Within r2SCAN on r2SCAN+rVV10 geometries, one Ne atom in amorphous TiSi₂O₆ network (at one cell's bottleneck, in a ring of 2 Ti, 4 Si and 6 O atoms, centred 1.91 Å from the nearest atom of the undisturbed glass, closest contact Ne to O 2.45 Å) (remark: not checked against measurements; a learned potential made the glass; counted from a lower form of the glass) is found to have a barrier to diffusion (highest point of the easiest path through the glass, relative to the lowest site) of 0.53 eV.